- low-density a-InGaZnO4 (ρ = 5.24 g/cm³), Zn atom (bonded to 4 O; 3.38 Å from the defect) at interstitial H (charge -1; as a hydroxyl; nearest metals In at 2.4 Å, In at 2.5 Å, Zn at 2.6 Å, Zn at 2.8 Å and Ga at 3.1 Å): HSE06 on r2SCAN geometries (remark: such values missed their lab check; a learned potential made the glass; metals trap two of the electrons, and in HSE06 such forms are almost never as stable as charge +1; includes a lasting rearrangement of the glass) quadrupole coupling C_Q of ⁶⁷Zn 32.4 MHz